Computed values

At the DFT-PBEsol level, a (0001) film of PdCo (~8 Å thick ({111} of the parent cubic lattice), outermost Pd replaced by Pt) shows a density of states N(E) averaged over approximately E_F ± 0.2 eV of 1.018 states/eV per atom, a spin polarization around the Fermi energy of -60.05 % and a highest spin moment of any atom of 1.876 μB.

At the DFT (r2SCAN) level, Sn3InLa3(001) (C2/m, monoclinic) (14.7 Å slab) shows a density of states N(E) averaged over approximately E_F ± 0.2 eV of 0.487 states/eV per atom.

According to DFT (r2SCAN), PtTiBa(101) (P4/nmm, tetragonal) (11.6 Å slab) has a density of states N(E) averaged over approximately E_F ± 0.2 eV of 1.252 states/eV per atom.

According to HISS, Sn2Au2Pd(001) (C2/c, monoclinic) (9.8 Å slab) (remark: doubtful) has a density of states N(E) averaged over approximately E_F ± 0.2 eV of 0.374 states/eV per atom.

According to DFT (r2SCAN), CoCrP(010) (Pnma, orthorhombic) (5.2 Å slab) has a density of states N(E) averaged over approximately E_F ± 0.2 eV of 0.790 states/eV per atom, a spin polarization around the Fermi energy of 25.08 % and a highest spin moment of any atom of 3.216 μB.

At the DFT-PBEsol level, AuWTa(100) (P4/nmm, tetragonal) (8.2 Å slab) shows a density of states N(E) averaged over approximately E_F ± 0.2 eV of 0.745 states/eV per atom.

According to hybrid DFT (HSE06), Cu2NiRh(100) (I-4m2, tetragonal) (3.6 Å slab) has a density of states N(E) averaged over approximately E_F ± 0.2 eV of 0.300 states/eV per atom, a spin polarization around the Fermi energy of -22.72 % and a highest spin moment of any atom of 1.097 μB.

At the HISS level, CuCa3N2O(110) (P4/mmm, tetragonal) (4.9 Å slab) shows a density of states N(E) averaged over approximately E_F ± 0.2 eV of 0.585 states/eV per atom.